Simulation summary

r2SCAN+rVV10 run on PtFeTiLi in F-43m, (110)-oriented surface, 8.3 Å film (remark: doubtful) finished: density of states within about 0.2 eV of the Fermi level = 0.595 states/eV per atom, spin polarisation near the Fermi level = -42.89 %, largest spin moment on one atom = 2.991 μB
HSE06 run on InSc4C2S in P-6m2, (11-20)-oriented surface, 8.4 Å film (remark: doubtful) finished: density of states within about 0.2 eV of the Fermi level = 0.307 states/eV per atom
HISS run on Mg4ZnSn3 in P4/mmm, (110) surface, 4.5 Å film (remark: doubtful) finished: density of states within about 0.2 eV of the Fermi level = 0.385 states/eV per atom
HSE06 run on Mo3V2Nb4 in P-3m1 finished: density of states within about 0.2 eV of the Fermi level = 0.860 states/eV per atom
PBEsol run on La2Sb in Pnma, (001) surface, 10.5 Å film finished: density of states within about 0.2 eV of the Fermi level = 1.264 states/eV per atom
HSE06 run on Nb3Ti7 in C2/m, (110)-oriented surface, 13.0 Å film finished: density of states within about 0.2 eV of the Fermi level = 0.947 states/eV per atom
r2SCAN run on AlPt7Ge2 in I4/mmm, (100)-oriented surface, 6.0 Å film finished: density of states within about 0.2 eV of the Fermi level = 0.393 states/eV per atom
TM run on InAg2Au in I4/mmm finished: density of states within about 0.2 eV of the Fermi level = 0.305 states/eV per atom, mean Fermi velocity = 11.14 10⁵ m/s